Crystal, Space group, Theory, Result
CaPuF6, Fm-3m, DFT-r2SCAN, magnetic moment at the Pu site 3.55 μ_B
CaPd2Al4, P42/mnm, DFT-r2SCAN, Re εr at 633 nm wavelength -11; imaginary dielectric function ε2(633 nm) 20
Cs2PbZn2S4, C2/m, r²SCAN+rVV10, nearest-neighbour Zn–S distance 2.27 Å; nearest-neighbour Pb–S distance 2.94 Å; nearest-neighbour Cs–S distance 3.47 Å
ScCo2ZnGe2, P-3m1, DFT-r2SCAN, average net Bader charge per Sc atom 1.58 e; average net Bader charge per Co atom -0.31 e; average net Bader charge per Zn atom 0.31 e; average net Bader charge per Ge atom -0.64 e
Rb3KMg2H8, P-3m1, DFT-r2SCAN, me* in the ab plane 0.72 mₑ; electron effective mass along c 0.54 mₑ
NbRu2Zn, Fm-3m, DFT-r2SCAN, cell volume per atom 14.5 Å3/atom
GeS (germanium monosulfide), P42/mnm, r²SCAN shifted to the HSE06 gap, "computed absorption edge offset above Eg 0.15 eV; direct-transition absorption onset at α = 10 × 10⁴ cm⁻¹ 1.49 eV; linear absorption coefficient (direct transitions, 589 nm) 39 per μm; photovoltaic efficiency limit of a 0.5 μm film from direct optical transitions 10.7 %"
SrPtSb2, P21/m, r²SCAN+rVV10, electric field gradient Vzz at Sr 0.57 ×10²¹ V/m²; η of the EFG at Sr 0.91; magnitude of CQ(Sr) 4.21 MHz; maximum strontium nuclear quadrupole resonance (NQR) frequency 0.652 MHz
C6H4N3Cl, P-1, r²SCAN+rVV10, average net Bader charge per C atom 0.59 e; average net Bader charge per H atom 0.12 e; average net Bader charge per N atom -1.29 e; average net Bader charge per Cl atom -0.17 e
ZrPSe, Immm, DFT-r2SCAN, ρλ product along the least favorable axis 327 ×10⁻¹⁶ Ω m²
Ti2NH, P3m1, DFT-r2SCAN, number of electrons outside the atoms per formula unit 0.04
Au12In3Ga, P4/mmm, DFT-r2SCAN, mean Bader atomic volume of gold 19.2 Å³; mean Bader atomic volume of indium 15.4 Å³; mean Bader atomic volume of gallium 13.2 Å³
Ba4AuS3, Pmmm, r²SCAN+rVV10, Js 0.015 T; degree of spin polarisation at the Fermi energy 14 %
Nb6Mo3Ru, P21/m, DFT-r2SCAN, average net Bader charge per Nb atom 0.52 e; average net Bader charge per Mo atom -0.61 e; average net Bader charge per Ru atom -1.33 e
Th5AsS4, Immm, DFT-r2SCAN, hyperbolic bandwidth 0.00 eV; average interband ε₂ between 800 and 2500 nm 28
PHS2, Pna21, r²SCAN+rVV10, hole mass along the a-axis 1.7 mₑ; hole effective mass along the b axis 2.4 mₑ; mh* along c 6.2 mₑ